Computed values

amorphous In-Ga oxide (In:Ga = 2:1), O atom (bonded to 3 In and 1 Ga; 3.59 Å from the defect) at an O vacancy with one H 4.4 Å away (charge +1; as H on metal; the missing O was bonded to 1 In and 2 Ga; the metals nearest to the vacant site are Ga at 2.1 Å, Ga at 2.5 Å, In at 2.7 Å, In at 3.1 Å and Ga at 3.2 Å); r2SCAN (remark: such values missed their lab check; a learned potential made the glass); quadrupole coupling C_Q of ¹⁷O: -1.97 MHz; field-gradient asymmetry η: 0.61
amorphous phase of In-Ga-Zn-O with 1:1:2 cation stoichiometry, O atom (bonded to 2 Ga and 1 Zn; 3.14 Å from the defect) at an O vacancy (charge 0; the missing O was bonded to 1 In and 2 Zn; nearest metals Zn at 1.6 Å, Zn at 1.6 Å, In at 2.1 Å, Zn at 2.8 Å and In at 3.0 Å); r2SCAN (remark: such values missed their lab check; a learned potential made the glass); quadrupole coupling C_Q of ¹⁷O: 6.00 MHz; field-gradient asymmetry η: 0.28
amorphous InZnO_x (In/Zn = 1/2), O atom (bonded to 3 In and 1 Zn; 2.70 Å from the defect) at interstitial H (charge -1; as H on metal; nearest metals Zn at 1.8 Å, In at 2.0 Å, In at 2.1 Å, Zn at 2.9 Å and Zn at 2.9 Å); HSE06 on r2SCAN geometries (remark: such values missed their lab check; a learned potential made the glass; usually not the lowest form at this charge; includes a lasting rearrangement of the glass); quadrupole coupling C_Q of ¹⁷O: 3.11 MHz
amorphous In-Ga-Zn oxide (In:Ga:Zn = 2:1:3), O atom (bonded to 1 In, 1 Ga and 2 Zn; 2.76 Å from the defect) at interstitial H (charge -1; as H on metal; nearest metals Zn at 1.6 Å, In at 1.9 Å, Zn at 2.4 Å, Zn at 2.5 Å and Ga at 2.9 Å); r2SCAN (remark: such values missed their lab check; a learned potential made the glass; usually not the lowest form at this charge); quadrupole coupling C_Q of ¹⁷O: -3.18 MHz; field-gradient asymmetry η: 0.65
amorphous phase of In-Ga-Zn-O with 1:4:1 cation stoichiometry, O atom (neighbours Ga at 1.80 Å (which has 4 O), Ga at 2.00 Å (5 O), In at 2.15 Å (6 O); 3.67 Å from the defect) at an O vacancy holding one H (charge -1; as H on metal; the missing O was bonded to 1 In, 2 Ga and 1 Zn; nearest metals Ga at 1.7 Å, Zn at 2.1 Å, In at 2.3 Å, Ga at 2.6 Å and Ga at 3.4 Å); HSE06 on r2SCAN geometries (remark: such values missed their lab check; a learned potential made the glass; metals trap two of the electrons, and in HSE06 such forms are almost never as stable as charge +1; includes a lasting rearrangement of the glass; the sign means little, as η is near 1); quadrupole coupling C_Q of ¹⁷O: -5.23 MHz; field-gradient asymmetry η: 0.93
amorphous Ga-Zn oxide (Ga:Zn = 1:2), O atom (bonded to 1 Ga and 2 Zn; 2.80 Å from the defect) at interstitial H (charge +1; as a hydroxyl; nearest metals Zn at 2.4 Å, Zn at 2.4 Å, Zn at 2.4 Å, Ga at 2.6 Å and Zn at 2.8 Å); LAK on r2SCAN geometries (remark: such values missed their lab check; a learned potential made the glass; includes a lasting rearrangement of the glass); quadrupole coupling C_Q of ¹⁷O: 4.66 MHz
amorphous Ga-Zn oxide (Ga:Zn = 5:1), O atom (bonded to 3 Ga; 2.72 Å from the defect) at an O vacancy holding two H (charge 0; as two H on metals; the missing O was bonded to 3 Ga; nearest metals Ga at 1.7 Å, Ga at 1.9 Å, Ga at 2.1 Å, Zn at 2.9 Å and Ga at 3.0 Å); LAK on r2SCAN geometries (remark: such values missed their lab check; a learned potential made the glass); quadrupole coupling C_Q of ¹⁷O: 3.83 MHz
amorphous InGaO_x (In/Ga = 1/5), O atom (bonded to 3 Ga; 2.76 Å from the defect) at an O vacancy (charge 0; the missing O was bonded to 3 Ga; nearest metals Ga at 1.5 Å, Ga at 2.0 Å, Ga at 2.1 Å, In at 3.5 Å and Ga at 3.7 Å); HSE06 on r2SCAN geometries (remark: such values missed their lab check; a learned potential made the glass); quadrupole coupling C_Q of ¹⁷O: 5.00 MHz
amorphous phase of In-Ga-Zn-O with 5:1:3 cation stoichiometry, O atom (of a hydroxyl; neighbours In at 2.24 Å (which has 5 O), In at 2.25 Å (6 O), In at 2.26 Å (5 O); H at 1.023 Å; 1.02 Å from the defect) at an O vacancy holding two H (charge +2; as one H on metal and a hydroxyl; the missing O was bonded to 2 In and 2 Zn; nearest metals In at 1.9 Å, Zn at 2.1 Å, Zn at 2.2 Å, In at 2.6 Å and Zn at 3.7 Å); r2SCAN (remark: such values missed their lab check; a learned potential made the glass); quadrupole coupling C_Q of ¹⁷O: -3.16 MHz; field-gradient asymmetry η: 0.76
amorphous InZnO_x (In/Zn = 2/1), O atom (bonded to 3 In; to 3 In and 1 Zn without the defect; 3.84 Å from the defect) at interstitial H (charge -1; as a hydroxyl; nearest metals In at 2.4 Å, In at 2.7 Å, In at 2.7 Å, In at 2.8 Å and Zn at 2.8 Å); HSE06 on r2SCAN geometries (remark: such values missed their lab check; a learned potential made the glass; the structure isn't a minimum in HSE06; it may ionize in a larger cell; metals trap two of the electrons, and in HSE06 such forms are almost never as stable as charge +1); quadrupole coupling C_Q of ¹⁷O: -4.70 MHz
In2O3 in the amorphous state, O atom (bonded to 4 In; 3.85 Å from the defect) at an O vacancy holding one H (charge -1; as H on metal; the missing O was bonded to 4 In; nearest metals In at 1.9 Å, In at 2.2 Å, In at 2.4 Å, In at 2.4 Å and In at 3.4 Å); LAK on r2SCAN geometries (remark: such values missed their lab check; a learned potential made the glass; it may ionize in a larger cell; metals trap two of the electrons, and in HSE06 such forms are almost never as stable as charge +1; includes a lasting rearrangement of the glass); quadrupole coupling C_Q of ¹⁷O: 2.91 MHz
amorphous phase of In-Ga-Zn-O with 3:1:1 cation stoichiometry, O atom (bonded to 2 In and 2 Zn; 3.54 Å from the defect) at an O vacancy holding one H (charge -1; as H on metal; the missing O was bonded to 2 In and 2 Zn; nearest metals Zn at 1.7 Å, In at 1.9 Å, Zn at 2.2 Å, In at 2.4 Å and Zn at 3.3 Å); r2SCAN (remark: such values missed their lab check; a learned potential made the glass; it may ionize in a larger cell; metals trap two of the electrons, and in HSE06 such forms are almost never as stable as charge +1; the sign means little, as η is near 1); quadrupole coupling C_Q of ¹⁷O: 2.89 MHz; field-gradient asymmetry η: 0.94
amorphous In-Ga oxide (In:Ga = 1:2), O atom (neighbours Ga at 1.88 Å (which has 4 O), Ga at 1.88 Å (5 O), In at 2.20 Å (5 O); 2.26 Å from the defect) at an O vacancy (charge +2; the missing O was bonded to 2 In and 2 Ga; nearest metals In at 2.0 Å, Ga at 2.3 Å, Ga at 2.4 Å, In at 2.5 Å and In at 3.5 Å); LAK on r2SCAN geometries (remark: such values missed their lab check; a learned potential made the glass); quadrupole coupling C_Q of ¹⁷O: 2.69 MHz; field-gradient asymmetry η: 0.68
amorphous phase of In-Ga-Zn-O with 1:2:1 cation stoichiometry, O atom (bonded to 1 In and 2 Ga; 1.92 Å from the defect) at interstitial H (charge -1; as a hydroxyl; nearest metals Ga at 2.3 Å, Ga at 2.4 Å, In at 2.5 Å, Ga at 2.6 Å and In at 2.9 Å); HSE06 on r2SCAN geometries (remark: such values missed their lab check; a learned potential made the glass; metals trap two of the electrons, and in HSE06 such forms are almost never as stable as charge +1; includes a lasting rearrangement of the glass); quadrupole coupling C_Q of ¹⁷O: 5.47 MHz
amorphous InZnO_x (In/Zn = 5/1), O atom (bonded to 2 In and 1 Zn; 2.96 Å from the defect) at interstitial H (charge -1; as H on metal; nearest metals In at 1.8 Å, Zn at 1.9 Å, In at 2.8 Å, Zn at 2.9 Å and In at 2.9 Å); r2SCAN (remark: such values missed their lab check; a learned potential made the glass; usually not the lowest form at this charge); quadrupole coupling C_Q of ¹⁷O: 4.87 MHz; field-gradient asymmetry η: 0.38
amorphous phase of In-Ga-Zn-O with 3:2:1 cation stoichiometry, O atom (bonded to 3 In and 1 Ga; to 2 In and 1 Ga without the defect; 3.89 Å from the defect) at an O vacancy (charge +2; the missing O was bonded to 1 In and 2 Ga; nearest metals Ga at 1.9 Å, Ga at 2.1 Å, In at 2.1 Å, In at 3.3 Å and Ga at 3.5 Å); LAK on r2SCAN geometries (remark: such values missed their lab check; a learned potential made the glass; includes a lasting rearrangement of the glass); quadrupole coupling C_Q of ¹⁷O: 3.99 MHz
amorphous In-Zn oxide (In:Zn = 1:1), O atom (bonded to 3 In and 1 Zn; 3.58 Å from the defect) at an O vacancy with one H 2.3 Å away (charge -1; as H on metal; the missing O was bonded to 1 In and 3 Zn; the metals nearest to the vacant site are In at 1.5 Å, Zn at 1.7 Å, Zn at 1.9 Å, Zn at 2.4 Å and Zn at 3.4 Å); HSE06 on r2SCAN geometries (remark: such values missed their lab check; a learned potential made the glass; it may ionize in a larger cell; metals trap two of the electrons, and in HSE06 such forms are almost never as stable as charge +1); quadrupole coupling C_Q of ¹⁷O: 2.54 MHz
Ga2O3 in the amorphous state, O atom (of a hydroxyl; neighbours Ga at 1.96 Å (which has 5 O), Ga at 1.99 Å (5 O); H at 0.988 Å; 0.99 Å from the defect) at interstitial H (charge -1; as a hydroxyl; nearest metals Ga at 2.4 Å, Ga at 2.6 Å, Ga at 2.6 Å, Ga at 2.7 Å and Ga at 2.8 Å); HSE06 on r2SCAN geometries (remark: such values missed their lab check; a learned potential made the glass; metals trap two of the electrons; includes a lasting rearrangement of the glass); quadrupole coupling C_Q of ¹⁷O: -4.87 MHz; field-gradient asymmetry η: 0.82
amorphous In-Ga oxide (In:Ga = 3:1), O atom (bonded to 2 In and 1 Ga; 3.23 Å from the defect) at an O vacancy holding one H (charge -1; as H on metal; the missing O was bonded to 2 In and 2 Ga; nearest metals Ga at 1.8 Å, In at 2.3 Å, In at 2.6 Å, Ga at 3.4 Å and Ga at 3.5 Å); LAK on r2SCAN geometries (remark: such values missed their lab check; a learned potential made the glass; the structure isn't a minimum in HSE06; it may ionize in a larger cell; metals trap two of the electrons, and in HSE06 such forms are almost never as stable as charge +1; includes a lasting rearrangement of the glass); quadrupole coupling C_Q of ¹⁷O: 5.91 MHz
amorphous phase of In-Ga-Zn-O with 1:3:6 cation stoichiometry, O atom (bonded to 1 In, 1 Ga and 2 Zn at 1.90 to 2.24 Å), pristine structure from quench run 8; r2SCAN with semicore states (remark: such values missed their lab check; a learned potential made the glass; the sign means little, as η is near 1); quadrupole coupling C_Q of ¹⁷O: 4.49 MHz
amorphous phase of In-Ga-Zn-O with 2:3:1 cation stoichiometry, O atom (bonded to 2 Ga and 1 Zn; 3.26 Å from the defect) at an O vacancy holding two H (charge +2; as one H on metal and a hydroxyl; the missing O was bonded to 2 In and 1 Ga; nearest metals Ga at 1.8 Å, In at 2.1 Å, In at 2.5 Å, Ga at 2.9 Å and Zn at 3.1 Å); r2SCAN (remark: such values missed their lab check; a learned potential made the glass); quadrupole coupling C_Q of ¹⁷O: 5.65 MHz; field-gradient asymmetry η: 0.31
amorphous InZnO_x (In/Zn = 1/5), O atom (bonded to 2 In and 2 Zn; 2.96 Å from the defect) at an O vacancy holding two H (charge 0; as two H on metals; the missing O was bonded to 4 Zn; nearest metals Zn at 1.7 Å, Zn at 2.0 Å, Zn at 2.1 Å, Zn at 2.6 Å and In at 3.1 Å); LAK on r2SCAN geometries (remark: such values missed their lab check; a learned potential made the glass); quadrupole coupling C_Q of ¹⁷O: 2.15 MHz
amorphous phase of In-Ga-Zn-O with 4:2:3 cation stoichiometry, O atom (bonded to 3 In and 1 Ga; 2.70 Å from the defect) at an O vacancy holding one H (charge -1; as H on metal; the missing O was bonded to 2 In and 1 Ga; nearest metals In at 1.8 Å, In at 1.8 Å, Ga at 2.1 Å, In at 3.1 Å and Ga at 3.2 Å); r2SCAN (remark: such values missed their lab check; a learned potential made the glass; it may ionize in a larger cell; metals trap two of the electrons, and in HSE06 such forms are almost never as stable as charge +1); quadrupole coupling C_Q of ¹⁷O: -2.43 MHz; field-gradient asymmetry η: 0.41
amorphous GaZnO_x (Ga/Zn = 1/1), O atom (bonded to 2 Ga and 1 Zn; 3.49 Å from the defect) at interstitial H (charge -1; as H on metal; nearest metals Zn at 1.6 Å, Zn at 1.7 Å, Ga at 2.8 Å, Ga at 3.3 Å and Zn at 3.4 Å); r2SCAN (remark: such values missed their lab check; a learned potential made the glass; usually not the lowest form at this charge; includes a lasting rearrangement of the glass); quadrupole coupling C_Q of ¹⁷O: 4.62 MHz; field-gradient asymmetry η: 0.68